Relaxed structures from a DFT study of interstitial C near the interface of nitrided SiO2 on 4H-SiC(11-20)

They can include metastable forms and reference structures, such as a clean host or a free molecule. Learned potentials proposed many of the starting structures, and made any amorphous part.

A periodic cell (C137H8N24O120Si214, charge +1, net moment 1 μB), relaxed in HSE06:
503
Lattice="10.6618 10.0772 0 -10.6618 10.0772 0 0.2082 1.0451 27.3764" pbc="T T T"
Si -8.027 10.244 0.617
Si 2.639 10.236 0.626
C -7.938 12.204 0.583
C 2.743 12.198 0.606
Si 0.949 2.88 0.656
Si -0.71 5.385 0.693
Si -4.46 7.811 0.733
Si 6.206 7.815 0.732
C -4.36 9.686 0.72
C 6.302 9.686 0.721
Si -2.65 10.477 0.738
Si 8.011 10.482 0.742
Si 0.984 12.917 0.697
Si 4.595 5.279 0.8
Si 0.935 7.839 0.793
Si -4.407 12.919 0.824
Si 6.262 12.928 0.8
Si 4.598 15.361 0.809
Si 0.957 17.922 0.794
N -4.449 4.6 0.919
N 0.875 4.64 0.868
N -6.031 7.032 0.933
N 4.641 7.03 0.92
N -0.648 7.133 0.921
N -9.656 9.597 0.873
N 1.008 9.603 0.876
N 7.847 12.225 0.928
N -4.435 14.677 0.919
N 0.895 14.694 0.897
Si -0.646 15.469 0.883
N -0.643 17.194 0.93
N -2.824 12.221 0.964
C 0.04 2.123 2.146
C -1.725 4.664 2.134
C 3.624 9.65 2.144
C -7.043 9.654 2.142
Si 0.077 0.237 2.191
Si -1.751 2.775 2.191
C 3.585 4.637 2.234
Si -3.493 5.279 2.216
Si 1.818 5.268 2.217
C 1.882 7.149 2.232
C -3.452 7.166 2.169
C 7.211 7.165 2.17
Si 3.653 7.745 2.222
Si -7.004 7.751 2.23
Si -1.678 7.792 2.198
C -1.698 9.697 2.163
C 8.964 9.697 2.167
Si -5.285 10.334 2.219
Si 0.078 10.302 2.196
Si 5.378 10.335 2.221
C 0.04 12.195 2.165
Si -7.085 12.816 2.221
Si -1.755 12.825 2.223
Si 3.596 12.812 2.234
C -1.738 14.726 2.186
C 3.598 14.71 2.25
Si -3.51 15.359 2.236
C 1.882 17.224 2.239
Si -1.688 17.883 2.217
C -5.323 12.217 2.273
C 5.354 12.216 2.265
Si 1.855 15.347 2.252
Si 0.916 2.749 3.735
Si -0.838 5.279 3.736
Si -4.358 7.793 3.747
C -4.375 9.685 3.741
C 6.289 9.686 3.742
Si -7.941 10.293 3.724
Si -2.593 10.315 3.748
Si 2.722 10.287 3.727
Si 8.069 10.325 3.749
C -7.972 12.191 3.74
C 2.696 12.188 3.746
C 0.936 4.641 3.758
C -4.37 4.656 3.774
Si 4.491 5.269 3.778
C -6.139 7.171 3.783
C -0.826 7.18 3.761
C 4.522 7.169 3.777
Si 0.962 7.786 3.767
Si 6.298 7.796 3.752
C -9.722 9.683 3.753
C 0.941 9.68 3.756
C -2.602 12.218 3.78
C 8.067 12.224 3.761
Si -4.395 12.836 3.786
Si 0.923 12.819 3.751
Si 6.277 12.84 3.779
C -4.379 14.731 3.78
C 0.939 14.716 3.769
Si 4.507 15.349 3.787
Si -0.83 15.361 3.782
C -0.825 17.257 3.766
Si 0.964 17.872 3.774
Si 0.061 0.238 5.295
C 0.05 2.13 5.283
Si -1.721 2.759 5.3
C -1.719 4.648 5.28
C 3.604 4.636 5.299
Si -3.491 5.28 5.303
Si 1.827 5.269 5.295
C -3.481 7.173 5.284
C 1.846 7.165 5.295
C 7.18 7.173 5.285
Si -7.036 7.795 5.304
Si -1.708 7.795 5.296
Si 3.622 7.792 5.301
C -7.047 9.683 5.272
C -1.715 9.683 5.285
C 3.617 9.681 5.273
C 8.947 9.687 5.284
Si -5.268 10.312 5.284
Si 0.061 10.309 5.297
Si 5.395 10.313 5.284
C -5.284 12.206 5.302
C 0.049 12.205 5.291
C 5.383 12.207 5.297
Si -7.065 12.823 5.287
Si -1.723 12.829 5.313
Si 3.604 12.823 5.292
C -1.725 14.721 5.296
C 3.609 14.713 5.304
Si 1.837 15.348 5.308
Si -3.499 15.358 5.309
C 1.847 17.244 5.298
Si -1.712 17.878 5.303
Si 0.94 2.754 6.823
C -4.384 4.647 6.832
C 0.943 4.642 6.827
Si -0.828 5.277 6.823
Si 4.496 5.273 6.833
C -6.153 7.17 6.835
C -0.821 7.17 6.825
C 4.508 7.169 6.833
Si -4.378 7.796 6.82
Si 0.954 7.792 6.828
Si 6.281 7.797 6.822
C -9.714 9.683 6.831
C -4.383 9.683 6.817
C 0.949 9.681 6.832
C 6.279 9.684 6.817
Si -7.939 10.314 6.821
Si -2.607 10.314 6.826
Si 2.723 10.312 6.822
Si 8.055 10.319 6.825
C -7.947 12.206 6.825
C -2.616 12.209 6.839
C 2.717 12.206 6.828
C 8.048 12.212 6.832
Si -4.393 12.834 6.834
Si 0.942 12.829 6.83
Si 6.272 12.836 6.831
C -4.388 14.723 6.834
C 0.943 14.719 6.831
Si -0.828 15.356 6.834
Si 4.502 15.351 6.837
C -0.821 17.248 6.827
Si 0.954 17.873 6.83
C -3.485 7.172 8.346
C 7.175 7.172 8.346
C 0.051 2.13 8.357
Si -1.724 2.756 8.37
C -1.721 4.644 8.357
C 3.606 4.645 8.362
Si -3.493 5.28 8.363
Si 1.832 5.275 8.361
C 1.844 7.169 8.354
Si -7.043 7.797 8.368
Si -1.711 7.794 8.357
Si 3.617 7.796 8.368
C -7.051 9.686 8.358
C -1.715 9.683 8.358
C 3.612 9.685 8.359
C 8.946 9.685 8.357
Si -5.275 10.317 8.351
Si 0.059 10.313 8.375
Si 5.388 10.318 8.351
C -5.284 12.21 8.356
C 0.051 12.206 8.36
C 5.38 12.211 8.355
Si -7.058 12.833 8.367
Si -1.725 12.831 8.374
Si 3.606 12.833 8.37
C -1.723 14.72 8.36
C 3.609 14.722 8.364
Si -3.496 15.357 8.364
Si 1.835 15.353 8.365
C 1.845 17.247 8.353
Si -1.713 17.874 8.359
Si 0.059 20.392 8.373
Si 0.933 2.752 9.899
C -4.386 4.65 9.893
C 0.939 4.64 9.891
Si -0.835 5.272 9.897
Si 4.5 5.279 9.893
C -6.146 7.176 9.899
C -0.817 7.167 9.883
C 4.514 7.176 9.9
Si -4.371 7.799 9.881
Si 0.959 7.792 9.888
Si 6.289 7.799 9.881
C -9.713 9.682 9.917
C -4.382 9.686 9.875
C 0.949 9.681 9.919
C 6.28 9.687 9.874
Si -7.938 10.314 9.904
Si -2.606 10.316 9.896
Si 2.724 10.314 9.906
Si 8.056 10.318 9.896
C -7.951 12.209 9.907
C -2.621 12.209 9.906
C 2.712 12.209 9.91
C 8.042 12.211 9.904
Si -4.396 12.838 9.888
Si 0.933 12.828 9.901
Si 6.267 12.839 9.887
C -4.389 14.726 9.892
C 0.94 14.717 9.891
Si -0.835 15.35 9.896
Si 4.503 15.357 9.895
C -0.818 17.245 9.882
Si 0.959 17.87 9.887
C 0.041 2.127 11.429
C -1.737 4.639 11.437
C 3.619 4.655 11.424
Si -3.508 5.285 11.43
Si 1.835 5.266 11.421
C -3.478 7.18 11.404
C 1.855 7.172 11.405
C 7.182 7.181 11.403
Si -7.027 7.797 11.441
Si -1.693 7.797 11.416
Si 3.634 7.797 11.444
C -7.048 9.694 11.444
C -1.719 9.689 11.431
C 3.614 9.694 11.446
C 8.942 9.69 11.431
Si -5.263 10.322 11.404
Si 5.4 10.323 11.404
C -5.282 12.223 11.412
C 0.04 12.203 11.43
C 5.381 12.224 11.412
Si -7.07 12.84 11.448
C -1.739 14.715 11.43
C 3.621 14.732 11.425
Si 1.837 15.343 11.418
Si -3.51 15.362 11.427
C 1.856 17.25 11.402
Si -1.694 17.876 11.414
Si -1.742 2.745 11.455
Si 0.057 10.306 11.469
Si -1.743 12.82 11.453
Si 3.593 12.84 11.451
Si 0.056 20.385 11.468
Si -0.816 5.283 12.946
C -0.766 7.169 12.941
C -4.366 9.691 12.938
C 6.296 9.692 12.938
Si -0.816 15.36 12.932
C -0.767 17.246 12.936
Si 0.889 2.72 12.994
C 0.931 4.623 12.961
Si 4.481 5.29 12.982
C -6.103 7.171 13.001
C 4.559 7.172 13.006
Si -4.338 7.796 12.959
Si 1.001 7.788 12.959
Si 6.323 7.797 12.959
Si -7.956 10.337 12.988
Si -2.59 10.297 12.996
Si 2.705 10.338 12.99
Si 8.073 10.298 12.998
C -7.998 12.221 13.022
C -2.646 12.201 13.024
C 2.664 12.221 13.026
C 8.018 12.203 13.027
Si -4.414 12.846 12.965
Si 0.889 12.797 12.994
Si 6.25 12.848 12.964
C -4.397 14.736 12.999
C 0.931 14.7 12.955
C 6.267 14.738 13.003
Si 4.483 15.366 12.983
Si 1 17.866 12.953
C 0.952 9.677 13.065
C 0.952 19.754 13.063
N 2.022 7.105 14.219
N -5.444 12.217 14.236
N 5.218 12.221 14.232
N -3.331 17.214 14.249
N 2.019 17.182 14.212
N -0.09 2.003 14.3
N 3.49 4.626 14.29
N -3.331 7.138 14.251
N -1.649 9.578 14.328
N 9.014 9.576 14.328
Si 5.342 10.461 14.348
N -0.091 12.081 14.301
N 3.489 14.703 14.29
Si -3.416 5.383 14.447
Si 1.883 5.373 14.39
Si -1.721 7.816 14.414
Si -5.318 10.456 14.351
Si -7.023 12.953 14.448
Si 1.884 15.45 14.383
Si -3.417 15.458 14.438
Si -1.721 17.892 14.411
Si -1.668 2.768 14.518
C -1.661 4.67 14.531
Si -7.073 7.824 14.458
Si 3.592 7.825 14.468
C -7.014 9.688 14.46
C 3.649 9.69 14.462
Si -0.066 10.332 14.547
Si -1.67 12.844 14.512
Si 3.642 12.954 14.453
C -1.664 14.744 14.507
Si -0.064 20.409 14.545
H -7.521 10.043 15.366
H 3.142 10.048 15.367
O -4.327 10.109 15.567
O 6.333 10.131 15.565
O 0.919 5.162 15.705
O -1.016 7.114 15.723
O 0.917 15.235 15.695
O -1.018 17.182 15.719
O -4.197 4.946 15.792
H -2.246 12.359 15.783
H 8.42 12.35 15.787
O -4.195 15.013 15.782
Si -0.679 5.508 15.898
O -6.493 7.329 15.89
O 4.176 7.346 15.906
Si -0.683 15.573 15.865
O -7.529 12.611 15.974
O 3.155 12.608 15.985
O 0.435 9.916 16.068
O 0.443 19.994 16.065
O 4.156 4.686 17.097
Si -4.286 10.009 17.147
Si 6.398 10.045 17.143
O 4.156 14.769 17.103
Si -4.925 15.126 17.198
Si 5.735 15.142 17.207
O -1.143 15.093 17.337
O -1.111 5.079 17.397
Si -6.041 7.6 17.412
Si 4.653 7.604 17.424
Si -7.332 13.409 17.387
Si 3.337 13.412 17.397
O 7.809 9.42 17.545
O -5.551 9.125 17.61
O 5.178 9.116 17.63
O -2.918 9.318 17.582
O -4.835 6.578 17.747
O 5.844 6.558 17.744
Si 0.527 9.975 17.699
Si 0.545 20.073 17.693
O -4.255 11.483 17.751
O 6.389 11.515 17.756
O 0.425 1.463 18.112
O 1.91 3.597 18.079
O 0.421 11.518 18.129
O 1.902 13.664 18.065
O -8.703 9.437 18.242
O 1.938 9.405 18.243
O -4.262 14.069 18.215
O 6.403 14.098 18.233
O 3.41 17.407 18.445
O 3.456 7.349 18.475
O -0.602 9.167 18.545
O -6.449 12.579 18.468
O 4.217 12.61 18.505
O -0.571 19.263 18.558
Si -4.846 12.64 18.676
Si 5.824 12.669 18.699
Si -0.818 15.083 18.908
Si 0.953 2.683 19.007
Si -0.786 5.035 18.975
Si -2.151 9.284 18.992
Si 8.537 9.33 18.971
Si 0.946 12.754 18.999
O 0.385 16.128 19.225
O 0.439 6.044 19.321
Si -7.936 8.499 19.317
Si 2.741 8.513 19.331
O -0.344 3.547 19.42
O -0.355 13.62 19.403
O -2.775 18.12 19.694
O -2.765 8.028 19.794
O -2.09 15.556 19.8
O -2.039 5.502 19.897
O -2.422 10.592 19.919
O 8.263 10.6 19.947
O 3.912 9.361 20.048
O -6.747 9.287 20.067
O -4.388 12.405 20.19
O 6.314 12.434 20.203
O -8.864 12.267 20.29
O 1.789 12.295 20.293
O 1.792 7.907 20.496
O 1.738 17.972 20.453
Si -2.278 16.932 20.639
Si 0.664 6.79 20.741
Si 0.616 16.845 20.654
Si -2.224 6.87 20.763
Si -3.488 11.283 20.924
Si 7.203 11.311 20.95
O -0.758 7.401 21.231
O -0.816 17.42 21.172
Si 4.54 9.84 21.448
O -4.542 10.153 21.433
O 6.129 10.185 21.439
Si -6.122 9.775 21.464
O -6.94 11.109 21.825
O 3.741 11.183 21.817
Si -8.32 11.922 21.753
Si 2.34 11.959 21.754
O 1.006 15.736 21.783
O 1.04 5.724 21.907
O -3.316 16.705 21.852
O -3.195 6.638 22.025
O -2.64 12.06 22.07
O 8.047 12.064 22.116
O -6.364 8.593 22.539
O 4.264 8.664 22.521
O -9.495 11.068 22.485
O 1.177 11.086 22.481
O -7.992 13.239 22.642
O 2.633 13.28 22.65
O -1.061 14.242 22.648
O -0.977 4.133 22.656
O -3.741 14.308 22.86
O 7.001 14.318 22.933
Si -2.34 3.302 23.03
Si -2.413 13.367 22.993
Si 0.165 15.236 23.064
Si -3.934 15.894 23.109
Si 0.187 5.169 23.17
Si -3.82 5.817 23.284
O 5.231 6.362 23.457
O -5.359 6.318 23.551
Si -5.735 7.889 23.841
Si 4.873 7.93 23.81
O -0.431 16.551 23.814
O -0.469 6.374 23.994
O -4.286 8.532 24.08
O 6.321 8.572 24.087
Si -9.659 10.868 24.077
Si 0.982 10.889 24.071
Si 2.324 3.398 24.203
O 1.217 4.552 24.242
Si 2.274 13.51 24.206
O 1.145 14.662 24.203
O -0.575 10.777 24.412
O 10.11 10.76 24.44
O -3.008 16.16 24.432
O -2.191 12.862 24.517
O -8.802 9.598 24.552
O 1.851 9.635 24.555
O 8.567 12.898 24.567
O -2.966 6.001 24.659
O -9.018 12.149 24.828
O 1.589 12.188 24.826
Si -1.634 16.885 24.773
O -1.821 18.444 24.947
O -3.136 10.516 25.04
O 7.513 10.588 25.026
Si -1.562 6.669 25.123
O -6.688 8.229 25.122
O 3.942 8.236 25.106
O -1.783 8.268 25.062
O -7.058 13.822 25.112
O 3.534 13.868 25.131
Si -3.244 8.927 25.216
Si 7.362 9.011 25.2
Si -1.825 11.434 25.177
Si 8.872 11.452 25.197
Si -7.834 9.177 25.772
Si 2.807 9.194 25.773
O -1.355 14.773 26.337
C -1.189 15.928 26.452
O -1.126 6.136 26.59
O -3.759 8.395 26.644
O 6.961 8.418 26.64
O -7.286 10.483 26.628
O 3.378 10.495 26.626
Si -6.615 14.066 26.641
Si 4.033 14.079 26.65
H 0.421 3.615 26.795
O 1.874 8.376 26.807
O 9.147 11.401 26.782
O -1.529 11.458 26.761
H 0.51 13.642 26.813
O 5.583 13.558 26.847
O 1.873 18.441 26.804
O 4.13 5.615 26.865
O -5.062 13.55 26.861
O 4.103 15.702 26.886
H -4.692 11.073 27.205
H 5.967 11.08 27.211

A periodic cell (C137H8N24O120Si214), relaxed in HSE06:
503
Lattice="10.6618 10.0772 0 -10.6618 10.0772 0 0.2082 1.0451 27.3764" pbc="T T T"
Si -8.026 10.244 0.622
Si 2.639 10.242 0.624
C -7.938 12.205 0.587
C 2.752 12.199 0.612
Si 0.951 2.879 0.66
Si -0.708 5.385 0.697
Si -4.461 7.808 0.737
Si 6.216 7.811 0.722
C -4.363 9.679 0.724
C 6.306 9.685 0.722
Si -2.654 10.477 0.744
Si 8.014 10.479 0.745
Si 0.982 12.934 0.677
Si 4.602 5.278 0.803
Si 0.935 7.842 0.796
Si -4.402 12.918 0.822
Si 6.263 12.927 0.802
Si 4.595 15.358 0.814
Si -0.677 15.464 0.79
Si 0.948 17.92 0.802
N -4.447 4.599 0.924
N 0.876 4.64 0.872
N -6.03 7.03 0.938
N 4.646 7.029 0.92
N -0.647 7.132 0.926
N -9.651 9.602 0.879
N 1.009 9.603 0.878
N 7.849 12.225 0.931
N -4.437 14.674 0.927
N 0.902 14.697 0.902
N -0.638 17.22 0.939
N -2.838 12.202 0.986
C -1.724 4.663 2.138
C 3.626 9.649 2.144
C -7.042 9.653 2.147
Si 0.078 0.236 2.192
C 0.041 2.124 2.15
Si -1.75 2.773 2.193
C 3.586 4.638 2.237
Si -3.493 5.279 2.219
Si 1.821 5.269 2.218
C 1.884 7.149 2.233
C -3.451 7.165 2.174
C 7.216 7.166 2.168
Si -7.008 7.747 2.232
Si 3.658 7.745 2.219
Si -1.678 7.793 2.201
C -1.696 9.694 2.167
C 8.965 9.7 2.173
Si -5.285 10.334 2.22
Si 0.077 10.31 2.192
Si 5.381 10.334 2.219
C 0.043 12.197 2.157
Si -7.084 12.817 2.224
Si -1.75 12.842 2.208
Si 3.597 12.813 2.232
C -1.724 14.734 2.188
Si 1.839 15.339 2.241
Si -3.492 15.355 2.231
C 1.886 17.222 2.243
Si -1.674 17.878 2.211
C -5.326 12.217 2.275
C 5.357 12.215 2.268
C 3.597 14.71 2.254
Si 0.917 2.749 3.736
Si -0.836 5.279 3.737
Si -4.357 7.794 3.748
Si 6.304 7.793 3.744
C -4.372 9.686 3.743
C 6.291 9.685 3.743
Si -7.942 10.292 3.724
Si -2.591 10.321 3.745
Si 2.722 10.289 3.724
Si 8.071 10.324 3.747
C -7.973 12.19 3.743
C 2.697 12.188 3.747
Si 0.922 12.823 3.742
C 0.938 4.641 3.76
C -4.37 4.656 3.777
Si 4.497 5.269 3.777
C -6.136 7.171 3.786
C -0.824 7.179 3.764
C 4.525 7.169 3.777
Si 0.964 7.789 3.766
C -9.721 9.682 3.756
C 0.942 9.681 3.756
C -2.597 12.221 3.778
C 8.068 12.224 3.766
Si -4.389 12.837 3.782
Si 6.278 12.84 3.779
C -4.376 14.732 3.78
C 0.941 14.716 3.776
Si 4.505 15.347 3.785
Si -0.835 15.354 3.766
C -0.824 17.256 3.773
Si 0.963 17.866 3.772
Si 0.061 0.236 5.294
C 0.05 2.13 5.286
Si -1.72 2.759 5.3
C -1.718 4.647 5.283
C 3.605 4.636 5.3
Si -3.491 5.28 5.303
Si 1.83 5.269 5.294
C -3.479 7.173 5.287
C 1.848 7.166 5.296
C 7.181 7.173 5.285
Si -7.036 7.794 5.304
Si -1.706 7.796 5.296
Si 3.625 7.792 5.298
C -7.045 9.682 5.274
C -1.714 9.684 5.286
C 3.618 9.681 5.273
C 8.947 9.686 5.287
Si -5.266 10.312 5.282
Si 0.062 10.312 5.294
Si 5.396 10.312 5.281
C -5.282 12.207 5.302
C 0.051 12.205 5.29
C 5.384 12.207 5.299
Si -7.062 12.824 5.285
Si -1.721 12.833 5.308
Si 3.603 12.823 5.288
C -1.721 14.723 5.299
C 3.61 14.713 5.306
Si 1.834 15.346 5.304
Si -3.494 15.356 5.306
C 1.849 17.244 5.301
Si -1.708 17.875 5.3
Si 0.941 2.754 6.822
C -4.384 4.647 6.834
C 0.944 4.642 6.829
Si -0.827 5.277 6.822
Si 4.499 5.273 6.832
C -6.151 7.17 6.837
C -0.819 7.171 6.827
C 4.509 7.169 6.833
Si -4.377 7.796 6.819
Si 0.955 7.793 6.826
Si 6.284 7.796 6.818
C -9.713 9.683 6.833
C -4.382 9.684 6.818
C 0.95 9.682 6.833
C 6.28 9.684 6.818
Si -7.939 10.314 6.819
Si -2.606 10.316 6.823
Si 2.724 10.313 6.819
Si 8.056 10.318 6.824
C -7.946 12.207 6.826
C -2.615 12.209 6.839
C 2.718 12.206 6.829
C 8.048 12.211 6.834
Si -4.391 12.834 6.831
Si 0.942 12.83 6.825
Si 6.272 12.835 6.83
C -4.387 14.723 6.835
C 0.945 14.719 6.835
Si -0.828 15.354 6.831
Si 4.502 15.351 6.835
C -0.82 17.248 6.83
Si 0.955 17.871 6.829
C -3.484 7.172 8.348
C 7.176 7.172 8.347
Si -5.274 10.318 8.349
Si 5.388 10.318 8.349
C 0.052 2.13 8.358
Si -1.724 2.756 8.369
C -1.72 4.644 8.358
C 3.607 4.645 8.363
Si -3.493 5.279 8.362
Si 1.833 5.275 8.36
C 1.845 7.17 8.354
Si -7.043 7.796 8.367
Si -1.71 7.794 8.356
Si 3.619 7.796 8.365
C -7.05 9.686 8.359
C -1.715 9.683 8.359
C 3.612 9.685 8.359
C 8.946 9.685 8.359
Si 0.06 10.314 8.372
C -5.283 12.211 8.357
C 0.052 12.206 8.361
C 5.381 12.211 8.356
Si -7.057 12.833 8.365
Si -1.724 12.832 8.371
Si 3.606 12.833 8.368
C -1.722 14.72 8.362
C 3.61 14.722 8.365
Si -3.495 15.356 8.362
Si 1.835 15.352 8.363
C 1.846 17.247 8.355
Si -1.712 17.873 8.357
Si 0.059 20.392 8.372
Si 0.933 2.752 9.898
C -4.386 4.65 9.894
C 0.94 4.64 9.892
Si -0.835 5.273 9.896
Si 4.501 5.279 9.892
C -6.145 7.176 9.9
C -0.816 7.167 9.884
C 4.515 7.176 9.901
Si -4.371 7.799 9.879
Si 0.96 7.792 9.886
Si 6.29 7.799 9.879
C -9.713 9.682 9.918
C -4.381 9.686 9.875
C 0.95 9.681 9.919
C 6.281 9.687 9.875
Si -7.938 10.314 9.903
Si -2.605 10.316 9.894
Si 2.724 10.314 9.904
Si 8.057 10.318 9.894
C -7.951 12.21 9.908
C -2.62 12.209 9.906
C 2.712 12.209 9.91
C 8.043 12.211 9.906
Si -4.396 12.838 9.886
Si 0.933 12.828 9.899
Si 6.267 12.839 9.886
C -4.388 14.726 9.893
C 0.94 14.717 9.893
Si -0.835 15.35 9.895
Si 4.503 15.356 9.894
C -0.817 17.245 9.884
Si 0.959 17.87 9.886
C 0.041 2.127 11.429
C -1.736 4.639 11.438
C 3.619 4.655 11.424
Si -3.508 5.285 11.429
Si 1.835 5.266 11.419
C -3.478 7.18 11.405
C 1.856 7.173 11.405
C 7.183 7.18 11.404
Si -7.027 7.797 11.44
Si -1.692 7.797 11.415
Si 3.635 7.798 11.442
C -7.048 9.694 11.444
C -1.719 9.689 11.431
C 3.614 9.695 11.446
C 8.942 9.69 11.431
Si -5.262 10.322 11.402
Si 5.4 10.323 11.402
C -5.282 12.223 11.413
C 0.041 12.203 11.43
C 5.381 12.224 11.412
Si -7.07 12.841 11.446
Si 3.593 12.84 11.45
C -1.738 14.715 11.431
C 3.621 14.732 11.426
Si 1.837 15.343 11.418
Si -3.509 15.361 11.426
C 1.856 17.25 11.403
Si -1.694 17.876 11.413
Si -1.742 2.745 11.454
Si 0.057 10.306 11.468
Si -1.743 12.821 11.452
Si 0.056 20.384 11.467
Si -0.816 5.283 12.945
C -0.766 7.169 12.941
C -4.366 9.691 12.937
C 6.296 9.692 12.937
Si -0.816 15.36 12.933
C -0.767 17.246 12.937
Si 0.889 2.719 12.993
C 0.931 4.623 12.961
Si 4.481 5.289 12.981
C -6.103 7.171 13.001
C 4.559 7.172 13.005
Si -4.338 7.796 12.958
Si 1.002 7.788 12.958
Si 6.324 7.797 12.958
Si -7.956 10.337 12.986
Si -2.59 10.297 12.995
Si 2.705 10.338 12.989
Si 8.073 10.298 12.997
C -7.998 12.221 13.021
C -2.646 12.201 13.024
C 2.664 12.222 13.027
C 8.018 12.203 13.027
Si -4.414 12.846 12.964
Si 0.888 12.797 12.993
Si 6.25 12.848 12.964
C -4.397 14.736 12.999
C 0.931 14.7 12.956
C 6.267 14.738 13.004
Si 4.482 15.366 12.983
Si 1 17.865 12.953
C 0.952 9.677 13.066
C 0.952 19.754 13.063
N 2.022 7.105 14.219
N -5.444 12.217 14.237
N 5.218 12.221 14.232
N -3.332 17.214 14.25
N 2.018 17.182 14.213
N -0.09 2.003 14.301
N 3.49 4.626 14.289
N -3.331 7.138 14.251
N -1.65 9.577 14.328
N 9.015 9.576 14.328
Si 5.341 10.461 14.346
N -0.092 12.081 14.301
N 3.489 14.703 14.291
Si -3.416 5.383 14.447
Si 1.883 5.373 14.389
Si -1.721 7.816 14.413
Si -5.318 10.455 14.35
Si -7.023 12.952 14.446
Si 1.882 15.45 14.383
Si -3.418 15.458 14.438
Si -1.721 17.892 14.41
Si -1.668 2.767 14.518
C -1.661 4.67 14.531
Si -7.073 7.823 14.457
Si 3.593 7.825 14.467
C -7.014 9.688 14.46
C 3.648 9.69 14.462
Si -0.066 10.332 14.547
Si -1.671 12.844 14.511
Si 3.642 12.954 14.453
C -1.665 14.745 14.507
Si -0.063 20.409 14.546
H -7.521 10.042 15.365
H 3.142 10.047 15.367
O -4.327 10.104 15.565
O 6.333 10.129 15.562
O 0.919 5.163 15.705
O -1.017 7.114 15.723
O 0.915 15.236 15.695
O -1.018 17.184 15.718
O -4.197 4.946 15.792
H -2.246 12.359 15.783
H 8.42 12.351 15.787
O -4.197 15.011 15.781
Si -0.679 5.508 15.897
O -6.492 7.328 15.888
O 4.176 7.347 15.905
Si -0.685 15.574 15.868
O -7.535 12.612 15.97
O 3.156 12.609 15.986
O 0.431 9.918 16.069
O 0.444 19.994 16.066
O 4.153 4.683 17.095
Si -4.288 10.007 17.145
Si 6.398 10.047 17.141
O 4.154 14.77 17.101
Si -4.927 15.123 17.197
Si 5.733 15.143 17.207
O -1.151 15.097 17.337
O -1.111 5.078 17.396
Si -6.044 7.6 17.41
Si 4.654 7.603 17.424
Si -7.336 13.407 17.384
Si 3.334 13.414 17.399
O 7.812 9.431 17.541
O -5.555 9.126 17.608
O 5.18 9.114 17.628
O -2.923 9.313 17.584
O -4.835 6.579 17.744
O 5.842 6.555 17.742
Si 0.524 9.977 17.701
O -4.256 11.484 17.742
O 6.379 11.52 17.747
Si 0.545 20.068 17.696
O 0.429 1.459 18.114
O 1.908 3.595 18.08
O 0.424 11.519 18.132
O 1.898 13.665 18.062
O -8.705 9.43 18.246
O 1.933 9.398 18.239
O -4.267 14.065 18.214
O 6.401 14.1 18.233
O 3.408 17.402 18.44
O 3.455 7.349 18.473
O -0.608 9.17 18.546
O -6.453 12.571 18.46
O 4.214 12.615 18.508
O -0.575 19.261 18.556
Si -4.85 12.635 18.674
Si 5.822 12.67 18.7
Si -0.823 15.09 18.912
Si 0.953 2.679 19.01
Si -0.787 5.032 18.976
Si -2.156 9.284 18.996
Si 8.533 9.326 18.972
Si 0.942 12.76 19.002
O 0.385 16.131 19.217
O 0.438 6.041 19.32
Si -7.939 8.489 19.321
Si 2.739 8.512 19.33
O -0.346 3.543 19.418
O -0.364 13.622 19.393
O -2.792 18.118 19.681
O -2.767 8.024 19.796
O -2.092 15.564 19.804
O -2.041 5.5 19.895
O -2.432 10.591 19.919
O 8.26 10.597 19.947
O 3.907 9.366 20.041
O -6.746 9.273 20.068
O -4.403 12.393 20.187
O 6.318 12.432 20.2
O -8.864 12.267 20.294
O 1.785 12.307 20.296
O 1.79 7.903 20.492
O 1.741 17.959 20.456
Si -2.285 16.943 20.646
Si 0.663 6.786 20.742
Si 0.606 16.842 20.656
Si -2.226 6.866 20.765
Si -3.496 11.281 20.93
Si 7.2 11.306 20.952
O -0.819 17.453 21.14
O -0.759 7.398 21.229
Si 4.531 9.842 21.446
O -4.545 10.142 21.432
O 6.121 10.184 21.433
Si -6.124 9.764 21.468
O -6.943 11.099 21.821
O 3.74 11.193 21.801
Si -8.32 11.918 21.759
Si 2.337 11.97 21.76
O 0.972 15.724 21.774
O 1.037 5.719 21.906
O -3.32 16.721 21.854
O -3.196 6.631 22.026
O -2.66 12.058 22.073
O 8.045 12.061 22.114
O -6.362 8.585 22.545
O 4.238 8.67 22.514
O -9.496 11.066 22.489
O 1.178 11.091 22.482
O -7.987 13.234 22.645
O -1.049 14.191 22.645
O -0.979 4.13 22.654
O 2.641 13.287 22.653
O -3.739 14.325 22.839
O 7.003 14.314 22.938
Si -2.339 3.295 23.036
Si -2.427 13.37 23
Si 0.132 15.239 23.074
Si -3.926 15.911 23.127
Si 0.186 5.164 23.171
Si -3.82 5.812 23.291
O 5.221 6.373 23.439
O -5.359 6.312 23.555
Si -5.733 7.885 23.85
Si 4.856 7.933 23.803
O -0.512 16.537 23.766
O -0.469 6.37 23.994
O -4.279 8.519 24.084
O 6.281 8.609 24.084
Si -9.656 10.863 24.084
Si 0.968 10.908 24.074
Si 2.327 3.395 24.206
O 1.217 4.547 24.239
Si 2.268 13.531 24.207
O 1.155 14.691 24.191
O -0.591 10.804 24.404
O 10.116 10.757 24.448
O -2.247 12.856 24.521
O -3.043 16.17 24.456
O -8.786 9.6 24.551
O 1.823 9.647 24.566
O 8.575 12.89 24.567
O -2.962 5.995 24.662
O -9.015 12.148 24.83
O 1.585 12.204 24.82
Si -1.633 16.842 24.863
O -1.843 18.435 24.884
O -3.143 10.508 25.048
O 7.513 10.586 25.028
Si -1.559 6.667 25.127
O -6.679 8.231 25.131
O 3.908 8.228 25.093
O -1.78 8.264 25.064
O -7.059 13.824 25.116
O 3.534 13.872 25.134
Si -3.241 8.922 25.224
Si 7.368 8.997 25.176
Si -1.843 11.448 25.183
Si 8.871 11.44 25.201
Si -7.829 9.179 25.782
Si 2.793 9.196 25.771
O -1.3 14.773 26.396
C -1.166 15.983 26.482
O -1.121 6.134 26.593
O 6.958 8.423 26.627
O -7.28 10.489 26.632
O 3.372 10.493 26.624
Si -6.613 14.067 26.646
O -3.754 8.385 26.65
Si 4.033 14.079 26.654
H 0.421 3.616 26.8
O 1.866 8.375 26.809
O -1.538 11.446 26.766
O 9.151 11.406 26.785
H 0.562 13.607 26.787
O 5.588 13.56 26.848
O 1.882 18.449 26.814
O 4.129 5.615 26.871
O -5.066 13.545 26.865
O 4.111 15.702 26.887
H -4.693 11.067 27.209
H 5.974 11.079 27.209
